In-doped wurtzite AlN with In on 16.7% of cation sites, (0001) film, εxx = εyy = 0%, single SQS cell (Al40In8N48), single ferroelectric domain
functional: DFT-PBEsol
remark: not checked against measurements
piezoelectric constant e33: 1.40 C/m²
piezoelectric constant e31: -0.62 C/m²
piezoelectric constant e15: -0.38 C/m²
piezoelectric constant e31,f of a clamped film: -1.05 C/m²

Ga-doped wurtzite Al0.67Sc0.33N with Ga on 16.7% of cation sites, (0001) film, εxx = εyy = +2%, single SQS cell (Al24Sc16Ga8N48), single ferroelectric domain
functional: DFT (LDA)
remark: not checked against measurements
piezoelectric constant e33: 3.44 C/m²
piezoelectric constant e31: -0.75 C/m²
piezoelectric constant e15: -0.16 C/m²
piezoelectric constant e31,f of a clamped film: -3.68 C/m²

wurtzite GaN with Lu on 4.17% of the cation sites, stress-free, one quasi-random Ga46Lu2N48 cell, single domain
functional: r²SCAN+rVV10
remark: not checked against measurements
piezoelectric constant e33: 0.87 C/m²
piezoelectric constant e31: -0.45 C/m²
piezoelectric constant e15: -0.31 C/m²
piezoelectric constant e31,f of a clamped film: -0.70 C/m²

polar orthorhombic (Pca21) HfO2 with Sr on 6.25% of the cation sites and compensating vacancies on 3.12% of the O sites, (111) film at +2% biaxial strain, one quasi-random Hf30Sr2O62 cell, single domain, axis 1 the long one and 3 along the polarization as counted from fluorite
functional: r²SCAN+rVV10
remark: not checked against measurements; the polar phase is strongly distorted
piezoelectric constant e33: -1.05 C/m²
piezoelectric constant e31: -1.52 C/m²
piezoelectric constant e32: -1.89 C/m²
piezoelectric constant e15: -0.17 C/m²
piezoelectric constant e24: 0.44 C/m²

yttrium-doped HfO2 in the polar Pca2_1 phase, Y on 6.25% of cation sites with compensating V_O on 1.56% of O sites, (111) film, +2% biaxial strain, Hf30Y2O63 SQS cell, single domain, axis 1 = long axis, axis 3 ∥ P (fluorite reference)
functional: r²SCAN+rVV10
remark: not checked against measurements
piezoelectric constant e33: -1.38 C/m²
piezoelectric constant e31: -2.34 C/m²
piezoelectric constant e32: -1.70 C/m²
piezoelectric constant e15: -0.38 C/m²
piezoelectric constant e24: 0.62 C/m²

Be and Hf co-doped wurtzite GaN (12.5% and 12.5% of cation sites, respectively), fully relaxed, single Ga36Be6Hf6N48 SQS, single domain
functional: DFT (LDA)
remark: not checked against measurements
piezoelectric constant e33: 1.96 C/m²
piezoelectric constant e31: -0.65 C/m²
piezoelectric constant e15: -0.25 C/m²
piezoelectric constant e31,f of a clamped film: -1.49 C/m²

ZrO2:Ge (Pca2₁, Ge on 6.25% of cation sites), (111) film, -1% biaxial strain, Zr30Ge2O64 SQS cell, single domain, axis 1 = long axis, axis 3 ∥ P (fluorite reference)
functional: DFT-r2SCAN
remark: not checked against measurements
piezoelectric constant e33: -2.01 C/m²
piezoelectric constant e31: -2.29 C/m²
piezoelectric constant e32: -2.26 C/m²
piezoelectric constant e15: -0.39 C/m²
piezoelectric constant e24: 1.01 C/m²

polar o-ZrO2 co-doped on the cation sublattice with Al (12.5%) and Nb (12.5%), at zero stress, single quasirandom Zr24Al4Nb4O64 supercell without domain walls, tensor axes: 1 long axis, 3 along P (P = 0 in fluorite)
functional: DFT-r2SCAN
remark: not checked against measurements
piezoelectric constant e33: -2.09 C/m²
piezoelectric constant e31: -3.91 C/m²
piezoelectric constant e32: -2.61 C/m²
piezoelectric constant e15: -0.65 C/m²
piezoelectric constant e24: 0.75 C/m²

Lu-doped wurtzite Al0.67Sc0.33N with Lu on 16.7% of cation sites, fully relaxed, single Al24Sc16Lu8N48 SQS, single domain
functional: DFT-HSE06
remark: not checked against measurements
piezoelectric constant e33: 3.10 C/m²
piezoelectric constant e31: -0.82 C/m²
piezoelectric constant e15: -0.18 C/m²
piezoelectric constant e31,f of a clamped film: -3.48 C/m²

polar orthorhombic (Pca21) Hf0.5Zr0.5O2 with Se on 3.12% of the anion sites, at zero stress, single quasirandom Hf16Zr16O62Se2 supercell without domain walls, tensor axes: 1 long axis, 3 along P (P = 0 in fluorite)
functional: DFT-PBEsol
remark: not checked against measurements
piezoelectric constant e33: -1.62 C/m²
piezoelectric constant e31: -1.20 C/m²
piezoelectric constant e32: -1.98 C/m²
piezoelectric constant e15: -0.25 C/m²
piezoelectric constant e24: 0.57 C/m²

Zn and Zr co-doped wurtzite AlN (8.33% and 8.33% of cation sites, respectively), (0001) film, εxx = εyy = +3%, single SQS cell (Al40Zn4Zr4N48), single ferroelectric domain
functional: DFT-PBEsol
remark: not checked against measurements
piezoelectric constant e33: 2.72 C/m²
piezoelectric constant e31: -0.52 C/m²
piezoelectric constant e15: -0.15 C/m²
piezoelectric constant e31,f of a clamped film: -1.95 C/m²

Ca and Ta co-doped wurtzite GaN (8.33% and 4.17% of cation sites, respectively), fully relaxed, single Ga42Ca4Ta2N48 SQS, single domain
functional: r²SCAN+rVV10
remark: not checked against measurements
piezoelectric constant e33: 1.01 C/m²
piezoelectric constant e31: -0.44 C/m²
piezoelectric constant e15: -0.30 C/m²
piezoelectric constant e31,f of a clamped film: -0.79 C/m²

lanthanum-doped ZrO2 in the polar Pca2_1 phase, La on 6.25% of cation sites with compensating V_O on 1.56% of O sites, (001) film, -1% biaxial strain, Zr30La2O63 SQS cell, single domain, axis 1 = long axis, axis 3 ∥ P (fluorite reference)
functional: DFT-r2SCAN
remark: not checked against measurements
piezoelectric constant e33: -1.18 C/m²
piezoelectric constant e31: -1.38 C/m²
piezoelectric constant e32: -1.87 C/m²
piezoelectric constant e15: -0.23 C/m²
piezoelectric constant e24: 0.75 C/m²

Mg and Ti co-doped wurtzite GaN (4.17% and 4.17% of cation sites, respectively), fully relaxed, single Ga44Mg2Ti2N48 SQS, single domain
functional: DFT-HSE06
remark: not checked against measurements
piezoelectric constant e33: 0.82 C/m²
piezoelectric constant e31: -0.40 C/m²
piezoelectric constant e15: -0.27 C/m²
piezoelectric constant e31,f of a clamped film: -0.62 C/m²

anion-doped polar o-Hf0.5Zr0.5O2 with 3.12% of the anion sites occupied by N and 1.56% of the O sites vacant as charge compensation, (001) film, +2% biaxial strain, Hf16Zr16O61N2 SQS cell, single domain, axis 1 = long axis, axis 3 ∥ P (fluorite reference)
functional: DFT-PBEsol
remark: not checked against measurements
piezoelectric constant e33: -1.72 C/m²
piezoelectric constant e31: -2.46 C/m²
piezoelectric constant e32: -1.68 C/m²
piezoelectric constant e15: -0.48 C/m²
piezoelectric constant e24: 0.53 C/m²

La- and F-doped o-HfO2 (Pca2₁), La on 6.25% of cation sites and F on 3.12% of anion sites, at zero stress, single quasirandom Hf30La2O62F2 supercell without domain walls, tensor axes: 1 long axis, 3 along P (P = 0 in fluorite)
functional: r²SCAN+rVV10
remark: not checked against measurements
piezoelectric constant e33: -1.44 C/m²
piezoelectric constant e31: -1.69 C/m²
piezoelectric constant e32: -1.30 C/m²
piezoelectric constant e15: -0.26 C/m²
piezoelectric constant e24: 0.68 C/m²

wurtzite Al0.75Sc0.25N with Ca on 4.17% of the cation sites and Hf on 4.17% of the cation sites, stress-free, one quasi-random Al32Sc12Hf2Ca2N48 cell, single domain
functional: r²SCAN+rVV10
remark: not checked against measurements
piezoelectric constant e33: 2.30 C/m²
piezoelectric constant e31: -0.71 C/m²
piezoelectric constant e15: -0.30 C/m²
piezoelectric constant e31,f of a clamped film: -2.02 C/m²

wurtzite AlN with Zn on 16.7% of the cation sites and Zr on 16.7% of the cation sites, stress-free, one quasi-random Al32Zn8Zr8N48 cell, single domain
functional: DFT (LDA)
remark: not checked against measurements
piezoelectric constant e33: 2.32 C/m²
piezoelectric constant e31: -0.76 C/m²
piezoelectric constant e15: -0.36 C/m²
piezoelectric constant e31,f of a clamped film: -1.96 C/m²

barium-doped HfO2 in the polar Pca2_1 phase, Ba on 3.12% of cation sites with compensating V_O on 1.56% of O sites, (111) film, +3% biaxial strain, Hf31BaO63 SQS cell, single domain, axis 1 = long axis, axis 3 ∥ P (fluorite reference)
functional: DFT-r2SCAN
remark: not checked against measurements; functionals disagree widely
piezoelectric constant e33: -3.15 C/m²

vacancy-compensated Mg-doped wurtzite AlN (Mg on 18.8% of cation sites, vacancies on 6.25% of N sites), fully relaxed, single Al39Mg9N45 SQS, single domain
functional: DFT-r2SCAN
remark: not checked against measurements
piezoelectric constant e33: 1.85 C/m²
piezoelectric constant e31: -0.55 C/m²
piezoelectric constant e15: -0.30 C/m²
piezoelectric constant e31,f of a clamped film: -1.29 C/m²

Na and In co-doped wurtzite ZnO (4.17% and 4.17% of cation sites, respectively), fully relaxed, single Zn44Na2In2O48 SQS, single domain
functional: DFT-HSE06
remark: not checked against measurements
piezoelectric constant e33: 1.23 C/m²
piezoelectric constant e31: -0.56 C/m²
piezoelectric constant e15: -0.43 C/m²
piezoelectric constant e31,f of a clamped film: -1.19 C/m²

In-doped wurtzite Al0.67Sc0.33N with In on 2.08% of cation sites, fully relaxed, single Al31Sc16InN48 SQS, single domain
functional: DFT (LDA)
remark: not checked against measurements
piezoelectric constant e33: 2.81 C/m²
piezoelectric constant e31: -0.81 C/m²
piezoelectric constant e15: -0.27 C/m²
piezoelectric constant e31,f of a clamped film: -2.92 C/m²

Lu-doped wurtzite AlN with Lu on 50% of cation sites, fully relaxed, single Al24Lu24N48 SQS, single domain
functional: r²SCAN+rVV10
remark: not checked against measurements
piezoelectric constant e33: 2.72 C/m²
piezoelectric constant e31: -0.74 C/m²
piezoelectric constant e15: -0.16 C/m²
piezoelectric constant e31,f of a clamped film: -2.80 C/m²

magnesium-doped ZrO2 in the polar Pca2_1 phase, Mg on 3.12% of cation sites with compensating V_O on 1.56% of O sites, (001) film, 0% biaxial strain, Zr31MgO63 SQS cell, single domain, axis 1 = long axis, axis 3 ∥ P (fluorite reference)
functional: DFT (LDA)
remark: not checked against measurements
piezoelectric constant e33: -1.61 C/m²
piezoelectric constant e31: -0.97 C/m²
piezoelectric constant e32: -1.65 C/m²
piezoelectric constant e15: -0.16 C/m²
piezoelectric constant e24: 0.77 C/m²

polar orthorhombic (space group No. 29) Hf0.5Zr0.5O2 co-substituted with Al (6.25% of cation sites) and Y (6.25% of cation sites) plus compensating O-site vacancies (3.12% of O sites), at zero stress, single quasirandom Hf14Zr14Al2Y2O62 supercell without domain walls, tensor axes: 1 long axis, 3 along P (P = 0 in fluorite)
functional: DFT-HSE06
remark: not checked against measurements
piezoelectric constant e33: -1.56 C/m²
piezoelectric constant e31: -0.13 C/m²
piezoelectric constant e32: -1.77 C/m²
piezoelectric constant e15: -0.19 C/m²
piezoelectric constant e24: 1.27 C/m²

polar orthorhombic (Pca21) HfO2 with Si on 6.25% of the cation sites, (001) film at 0% biaxial strain, one quasi-random Hf30Si2O64 cell, single domain, axis 1 the long one and 3 along the polarization as counted from fluorite
functional: DFT-PBEsol
remark: not checked against measurements
piezoelectric constant e33: -1.80 C/m²
piezoelectric constant e31: -2.40 C/m²
piezoelectric constant e32: -1.54 C/m²
piezoelectric constant e15: -0.55 C/m²
piezoelectric constant e24: 0.88 C/m²

ZrO2:Ge (Pca2₁, Ge on 9.38% of cation sites), at zero stress, single quasirandom Zr29Ge3O64 supercell without domain walls, tensor axes: 1 long axis, 3 along P (P = 0 in fluorite)
functional: DFT-HSE06
remark: not checked against measurements; the polar phase is strongly distorted
piezoelectric constant e33: -2.17 C/m²
piezoelectric constant e31: -2.72 C/m²
piezoelectric constant e32: -2.20 C/m²
piezoelectric constant e15: -0.55 C/m²
piezoelectric constant e24: 1.21 C/m²

Hf0.5Zr0.5O2:Ti (Pca2₁, Ti on 6.25% of cation sites), (111) film, -2% biaxial strain, Hf15Zr15Ti2O64 SQS cell, single domain, axis 1 = long axis, axis 3 ∥ P (fluorite reference)
functional: DFT (LDA)
remark: not checked against measurements
piezoelectric constant e33: -2.11 C/m²
piezoelectric constant e31: -1.12 C/m²
piezoelectric constant e32: -1.76 C/m²
piezoelectric constant e15: -0.17 C/m²
piezoelectric constant e24: 0.84 C/m²

wurtzite AlN with La on 33.3% of the cation sites, stress-free, one quasi-random Al32La16N48 cell, single domain
functional: DFT (LDA)
remark: not checked against measurements
piezoelectric constant e33: 1.36 C/m²
piezoelectric constant e31: -0.89 C/m²
piezoelectric constant e15: -0.91 C/m²
piezoelectric constant e31,f of a clamped film: -1.50 C/m²

lanthanum-doped Hf0.5Zr0.5O2 in the polar Pca2_1 phase, La on 18.8% of cation sites with compensating V_O on 4.69% of O sites, at zero stress, single quasirandom Hf13Zr13La6O61 supercell without domain walls, tensor axes: 1 long axis, 3 along P (P = 0 in fluorite)
functional: DFT (LDA)
remark: not checked against measurements; functionals disagree widely
piezoelectric constant e33: -0.38 C/m²

Li and Ti co-doped wurtzite GaN (12.5% and 25% of cation sites, respectively), fully relaxed, single Ga30Ti12Li6N48 SQS, single domain
functional: DFT-HSE06
remark: not checked against measurements; functionals disagree widely
piezoelectric constant e33: 0.91 C/m²

polar orthorhombic (Pca21) HfO2 with Y on 6.25% of the cation sites and compensating vacancies on 1.56% of the O sites, stress-free, one quasi-random Hf30Y2O63 cell, single domain, axis 1 the long one and 3 along the polarization as counted from fluorite
functional: DFT-r2SCAN
remark: not checked against measurements
piezoelectric constant e33: -1.21 C/m²
piezoelectric constant e31: -1.60 C/m²
piezoelectric constant e32: -1.39 C/m²
piezoelectric constant e15: -0.26 C/m²
piezoelectric constant e24: 0.59 C/m²